Calculated properties

formula & symmetry & system & functional & remark & result \\
\hline
MoS2 & - & recoiling Mo atom, 2H polytype, bonded to 6 S, 150-atom cell at 0 K, at r2SCAN+rVV10's lattice, kicked about 3° off [-1010], 38° from pointing at a bonded neighbour, on a line that passes 1.5 Å from the S atom 1.9 Å ahead, one trajectory after a recoil of 42.8 eV & r²SCAN molecular dynamics & - & recoil atom displacement after 6.14 fs 0.56 Å; recoil atom displacement after 10.11 fs 0.89 Å; recoil atom displacement after 14.62 fs 1.22 Å; recoil atom displacement after 19.99 fs 1.53 Å; recoil atom displacement after 31.39 fs 2.00 Å; recoil atom displacement after 45.82 fs 2.40 Å \\
OH on the (101) surface of α-cristobalite SiO$_{2}$ carrying 4.9 NH$_{2}$ groups per nm² & - & coverage 0.61 per nm², intact & HSE06-D3//r²SCAN+rVV10 & not checked against measurements; the surface is metastable, as it has a lower form; at best metastable, as a reacted form is lower in r2SCAN+rVV10 & adsorbate binding energy E$_{b}$ (more negative = stronger binding) -0.43 eV \\
surface reaction SiH$_{2}$Cl$_{2}$_ad → SiHCl$_{2}$_ad + H_ad on Si-terminated NiSi$_{2}$(111) in the presence of 15.6 coadsorbed Ni per nm² & - & 1.15 nm² cell & RPBE//rev-vdW-DF2 & the top lies below the separated reactants or products & reverse activation barrier from the separately adsorbed products -0.11 eV; saddle-point energy with respect to the gaseous reactant -0.76 eV \\
rhombohedral YOF & R$\bar{3}$m & interstitial Ar atom & r²SCAN & may be far off, from a poor partition & Q$_{Bader}$(Ar), q = 0 -0.02 e; Q$_{Bader}$(Ar), q = -2 -0.04 e \\
Ta(CH$_{3}$)$_{2}$(NH)Cl$_{2}$* + H* → Ta(CH$_{3}$)(NH)Cl$_{2}$* + CH$_{4}$* on the N-terminated ε-TaN(10$\bar{1}$1) surface & - & - & optB88-vdW//rev-vdW-DF2 & this method puts whole depositions too far uphill & energy of reaction with all species adsorbed separately -0.39 eV \\
otherwise H-covered Si(001)-2×1 & - & band of the rock of SiH3 bonded to Si (2 modes per cell) at the reacting site after the step Si2H6(g) → SiH3* + SiH3* (at the two atoms of one dimer (bare Si and bare C)), 2.4 nm² cell & r²SCAN+rVV10 & the product may have lower forms & assigned motion's contribution to the vibrational band 73 % \\
adsorbate-free GaAs(110) & - & reaction Zn(C2H5)2(g) → ZnC2H5* + C2H5* (dissociative adsorption; ZnC2H5 goes to the As atom and C2H5 to the Ga atom) at two top atoms that face each other across a trough (bare Ga and bare As), 1.35 nm² cell & RPBE//r²SCAN+rVV10 & r2SCAN+rVV10 missed its lab check on barriers & activation barrier from the adsorbed state 0.10 eV; ΔE$_{TS}$ with reactants at infinite separation as reference 0.45 eV; activation energy for the back reaction 0.39 eV; ΔE‡_overall, largest rise from any state to a subsequent one 0.45 eV \\
In-Zn-O in the amorphous phase (In:Zn at. ratio 5:1) & - & O atom (bonded to 3 In and 1 Zn at 2.04 to 2.49 Å), defect-free, quenched sample 7 & HSE06 on r²SCAN geometries & such values missed their lab check; a learned potential made the glass & NQCC C_Q for ¹⁷O 3.42 MHz \\
gaseous InMe2(AsH3) & - & name: (arsine)dimethylindium & binary-encounter-Bethe (BEB) theory on G0W0 levels//ωB97X-D3(BJ) & this method missed its lab check & maximum total ionisation cross section by electron impact 17.5 Å² \\
the reaction Al(C2H5)F* → AlF* + C2H5* on Al/Ru-terminated RuAl(110) & - & - & RPBE//rev-vdW-DF2 & - & activation barrier relative to the adsorbed reactant 0.28 eV \\
rutile (TiO$_{2}$) & - & Re dopant on a Ti site & HSE06 & spin-orbit coupling matters here, and is left out; less sure for a partly filled d or f shell; the host's gap is unsure & (2+/3+) CTL above the VBM 2.00 eV; (2+/3+) CTL below the CBM 1.42 eV \\
TiC & Fm-3m & In migration by the vacancy mechanism, on C's site, paired with a vacancy of C & optB86b-vdW on r²SCAN geometries & not checked against measurements; activation energies built on it missed their lab check & migration barrier in all three dimensions 3.10 eV; highest saddle-point energy for solute jumps, relative to the most stable solute–vacancy pair 1.86 eV \\